Computed values

r²SCAN+U+rVV10 run on V2AgCl8 (C2/m) finished: μ0M = 0.12 T, spin polarization at the Fermi level = 100 %